{"formula": "InBiS3", "sg": "Pnma", "xc": "SOGGA", "average electron effective mass [m_e]": 0.33}
{"formula": "Sn3NO4F3", "sg": "R3", "xc": "HSE", "remark": "doubtful: two programs disagree under PBEsol", "cell parameter a [angstrom]": 11.59, "cell length c [angstrom]": 5.345}
{"formula": "K2PbSeSO8", "sg": "R3m", "xc": "DFT-LDA", "E_f [eV atom⁻¹]": -1.8}
{"formula": "HfZrCGe", "sg": "P-6m2", "xc": "GGA-PBEsol", "E_f [eV atom⁻¹]": -0.9}
{"formula": "Y2Zn6Sn", "sg": "P-3m1", "xc": "BEEF-vdW", "DOS within ~0.2 eV of EF [states/eV per atom]": 0.632}
{"formula": "BSi2Bi", "sg": "I-42d", "xc": "HSE", "DOS within ~0.2 eV of EF [states/eV per atom]": 0.072}
{"formula": "MgHf3N4", "sg": "Pm-3m", "case": "shear strain of +1.2% between the [001] and [110] directions", "xc": "r²SCAN", "lowest optical phonon frequency at Γ (imaginary shown as negative) [cm⁻¹]": 139.5}
{"formula": "Na2GeMoN4", "sg": "I-4", "xc": "r²SCAN+rVV10", "E_f [eV atom⁻¹]": -0.5}